First-principles data

## reaction TiCl4* + SiI3* → TiCl3* + SiClI3* on Si-terminated C49-TiSi2(021) (axes a < c < b)
rev-vdW-DF2 results
remark: close to its periodic image, so may depend on the cell's size; DFT didn't follow the whole path
stretched Ti-Cl bond length in the TS geometry (bond breaking): 2.29 Å
length of the forming Cl-Si bond in the transition state: 3.37 Å
transition-state imaginary-mode wavenumber with immobile slab atoms, sign dropped: 39 cm^-1
total net Bader charge of the adsorbed species in the TS geometry: -0.60 e
ZPE correction to the forward barrier: 0.00 eV

## amorphous TiO$_2$ with 4.1×10¹⁴ OH/cm², reaction O-H* + Ru(tmm)(CO)3 → O-Ru(CO)3(tmm·H)* (Ru(tmm)(CO)3 = tricarbonyl(trimethylenemethane)ruthenium) at a full inhibitor layer of butylphosphonic acid (bound by BuPO3H2 + OH* → PC4H10O3* + H2O; 3.4 per nm²), less one molecule per cell,, surface cell area 1.46 nm²
optB88-vdW//r2SCAN+rVV10 results
remark: not checked against measurements; one patch of a glass that a learned potential made; the reference layer relaxed to a lower form
reaction energy with the products still adsorbed, referenced to the separated reactants: 0.94 eV

## N on O's site with added F near the interface of amorphous SiO2 on amorphous InGaZnO4 (model 2), 3.5 Å into the amorphous InGaZnO4 from interface 1
HISS results
remark: one site in one model; a metastable level in HSE06; the glass itself may hold the carrier; includes a wider rearrangement of the stack; an unsure charge correction; the same calculation in HSE06 missed its lab check
(+3/+2) charge transition level above the a-InGaZnO$_4$ VBM: 2.83 eV

## a-InGaZnO$_4$ (cooling rate 3 K/ps), O atom (bonded to 1 In, 1 Ga and 1 Zn; 2.91 Å from the defect) at interstitial H (charge -1; as H on metal; nearest metals Zn at 1.7 Å, In at 2.0 Å, Ga at 2.4 Å, Zn at 3.0 Å and Ga at 3.1 Å)
DFT (r2SCAN) results
remark: such values missed their lab check; a learned potential made the glass; usually not the lowest form at this charge
¹⁷O quadrupole coupling constant (C_Q): 5.31 MHz
EFG tensor asymmetry: 0.45

## polar Pca2₁ phase of HfO$_2$ with 3.12 cat.% Mg and compensating vacancies on 1.56% of O sites, (111) thin film, in-plane biaxial strain +2%, one Hf$_{31}$MgO$_{63}$ quasirandom supercell, homogeneous ferroelectric switching along the polar/spacer layer-exchange path
DFT (r2SCAN) results
remark: not checked against measurements
reaction energy of polarization switching, E$_{final}$ − E$_{initial}$, without dopant rearrangement: 11.1 meV per formula unit
half the switched polarization along c: 43.2 μC cm⁻²

## rhombohedral YOF (space group R$\bar{3}$m), Zn interstitial
hybrid DFT (HSE06) results
nearest-neighbour Zn–O distance, charge state +2: 1.91 Å

## the reaction cyclo[CH(SiH)CHCHCHCH]* → (Cp)* + SiH* on Si-terminated PtSi(011) (axes b < a < c)
rev-vdW-DF2 results
stretched Si-C bond length in the TS geometry (bond breaking): 3.31 Å
transition-state imaginary-mode wavenumber with immobile slab atoms, sign dropped: 66 cm^-1
total net Bader charge of the adsorbed species in the TS geometry: -0.09 e
ZPE correction to the forward barrier: -0.06 eV

## an isolated pair of neutral S and Cd atoms, lowest electronic state found, head-on collision, by centre-of-mass energy
scalar-relativistic LDA results
remark: not checked against measurements
classical turning point at 1 eV: 1.765 Å
classical turning point at 3 eV: 1.677 Å
classical turning point at 10 eV: 1.506 Å
classical turning point at 30 eV: 1.285 Å
classical turning point at 100 eV: 1.018 Å
classical turning point at 300 eV: 0.795 Å

## MgO (space group Fm$\bar{3}$m), complex formed by a B-for-Mg substitution and an O vacancy, lowest-energy configuration for each charge state
hybrid DFT (HSE06) results
remark: not checked against measurements
ΔE$_f$ (q = +3, E$_F$ = E$_{VBM}$) at a hydrostatic volume change ΔV/V$_0$ = -1.5%: 152 meV
ΔE$_f$ (q = +3, E$_F$ = E$_{VBM}$) at a hydrostatic volume change ΔV/V$_0$ = +1.5%: -160 meV
strain-induced change in formation energy of the defect in charge state +3 with the Fermi level at the valence band maximum, most favourable orientation, (001) biaxial strain of -2%: 304 meV
strain-induced change in formation energy of the defect in charge state +3 with the Fermi level at the valence band maximum, most favourable orientation, (001) biaxial strain of +2%: -376 meV
ΔE$_{form}$ (-1% strain, uniaxial stress ∥ [110], q = +3, E$_F$ at VBM, most stable orientation): 122 meV
ΔE$_{form}$ (+1% strain, uniaxial stress ∥ [110], q = +3, E$_F$ at VBM, most stable orientation): 10 meV

## tetragonal SrTiO$_3$, Mg-for-Ti substitution, charge -1, spin 1/2, about C1 symmetry, nucleus: Ti with 6 O at 1.87 to 2.08 Å, 1.95 Å from the atom with the most spin
hybrid DFT (HSE06) results
remark: this charge is never the stable one; some of the distortion may be the host's own
⁴⁷Ti isotropic hyperfine coupling constant: 4.62 MHz
A$_{dip}$(⁴⁷Ti) (A∥ = A$_{iso}$ + 2A_dip): -0.26 MHz
e²qQ/h of ⁴⁷Ti: 22.3 MHz
asymmetry parameter of the electric-field-gradient (EFG) tensor: 0.64
atomic spin population (Voronoi partitioning): -0.039 electrons
s-orbital spin population in the atom's PAW sphere: -0.002 electrons

## gaseous VMe4, name: tetramethylvanadium
CCSD(T)//ωB97X-D3(BJ) results
remark: not checked against measurements
vertical ionization potential: 7.23 eV
first adiabatic ionization energy: 7.05 eV
E(neutral) − E(anion) with both at the neutral equilibrium geometry: 1.10 eV
electron affinity (adiabatic): 1.55 eV
negative-ion vertical detachment energy: 1.87 eV

## CH$_2$C on the Sc/Si-terminated ScSi(010) surface (c < a < b setting)
optB88-vdW//rev-vdW-DF2 results
remark: the same calculation in rev-vdW-DF2 missed its lab check
E$_f$ (vs. CH$_4$(g), H$_2$(g)): 2.36 eV

## perovskite SrTiO$_3$:N,F (1 N_O + 1 F_O per 4 f.u.), most stable configuration found, stress-free, Pm symmetry, pseudocubic setting (a ≤ b ≤ c)
PBEsol on r2SCAN+rVV10 geometries results
remark: not checked against measurements; functionals give different space groups
a-axis Born effective charge averaged over the O atoms: -3.38 e
average Born effective charge of O along the b axis: -3.40 e
mean O Born charge Z* parallel to the c axis: -2.56 e
a-axis Born effective charge averaged over the N atoms: -1.84 e
average Born effective charge of N along the b axis: -1.93 e
mean N Born charge Z* parallel to the c axis: -6.87 e

## TaN (10$\bar{1}$3) twin boundary (WC type)
PBEsol + Landauer transport results
remark: the same calculation in r2SCAN missed its lab check on pure metals' clean boundaries; sensitive to the cell, as the crystal has few channels
RA product: 45.6 fΩ m²
⟨R⟩, average electron reflection probability: 60.9 %
area-normalized Landauer conductance: 0.01333 ×10¹⁵ S/m²

## GaN with dual cation substitution by Mg (8.33%) and Si (8.33%) in the layered-hexagonal (h-BN-type) phase, layers held planar, fully relaxed, single Ga$_{40}$Mg$_4$Si$_4$N$_{48}$ SQS
DFT (PBEsol) results
remark: not checked against measurements
unit-cell dimension a: 3.317 Å
c: 4.602 Å

## gas-phase dissociative electron attachment e⁻ + BHMe → BMe + H⁻
ωB97M-V//ωB97X-D3(BJ) results
remark: not checked against measurements
thermochemical threshold E$_{th}$(0 K): 2.29 eV